{"compound": "3C-SiC", "system": "Mn-for-Si substitution, 3C polytype, charge -1, spin 2, about Cs symmetry, nucleus: Si with 4 C at 1.82 to 1.89 Å, 3.11 Å from the atom with the most spin, mean of 2 alike", "method": "DD-PBE0 on HSE06 geometries", "net spin on the atom (in its Voronoi cell) [electrons]": 0.026}
{"compound": "monoclinic HfO2", "system": "complex of a W-for-Hf substitution and a Si-for-Hf substitution, charge 0, spin 1, about C1 symmetry, nucleus: Hf with 7 O at 2.07 to 2.30 Å, 3.33 Å from the atom with the most spin", "method": "PBEsol on HSE06 geometries", "net spin on the atom (in its Voronoi cell) [electrons]": 0.009}